Calculated properties

formula  symmetry  case  theory  remark  computed band gap E_g [eV]  experiment
tetragonal Mg2Hg2ZnTe5  I-4m2, #119  -  HSE06 hybrid DFT  -  1.37  -
triclinic C5H7N11O6  P-1, #2  -  PBEsol+D3  -  1.63  -
CdAl2Te4  P-42m  -  GGA-PBEsol  -  1.43  -
monoclinic Ga2Al3BAs6  Cm, #8  +2.4% (010) biaxial strain  M08-SO  -  3.33  -
tetragonal WCo3Si5  I-4m2, #119  +1.6% (001) biaxial strain  r²SCAN+rVV10  -  0.00  -
tetragonal Ba2Ag3Se2P2  I4/mmm, #139  -  HSE06 hybrid DFT  -  0.00  -
NbCu2CoAl2  Pmma  -  HSE06 hybrid DFT  -  0.00  -
Y3Sc3P2As3Sb  Cm  -  HSE06 hybrid DFT  -  0.00  -
orthorhombic AuInS2  Pna21, #33  -  RS-DDH  -  2.65  -
orthorhombic La4GeP2Se  Cmmm, #65  -  HSE06 hybrid DFT  -  0.00  -
monoclinic K2BaCd2Se4  C2/m, #12  -  B3LYP  -  2.49  -
tetragonal Sc5Co4Ge  P4/mmm, #123  -  HSE03  -  0.00  -
HfPd  Pmma  on the lattice of TiPd  HSE12s  -  0.00  -
tetragonal SrCaFe2O4  I4/mmm, #139  -  AM05  -  0.00  -
hexagonal GeSSe  P63mc, #186  -  HSE06 hybrid DFT  -  0.56  -
P4SeO7  P-1  -  HSE06+D3(BJ)  -  4.49  -
Ru2RhAl4  R-3m  -  N12  doubtful: the cell isn't fully relaxed  0.00  -
orthorhombic Sc2TaVO8  Amm2, #38  -  HSE06 hybrid DFT  -  4.84  -
trigonal Sr3Ga3Ge2TaO14  P321, #150  (0001) biaxial strain, ε_∥ = +3%, ε_⊥ = 0  r2SCAN meta-GGA  -  3.99  -
orthorhombic V6Cr5Ga  Immm, #71  -  HISS  -  0.00  -
triclinic copper tungstate  P-1, #2  -  HSE06 hybrid DFT  -  2.86  band gap = 2.3 eV
Hg3SbI3  Pm  -  HSE06 hybrid DFT  -  0.97  -
D019 WCo3  P63/mmc, #194  +2.4% (0001) biaxial strain  MS-PBEl  -  0.00  -
trigonal TaPt2S3Se3  P3m1, #156  -  HSE06+D3(BJ)  -  0.00  -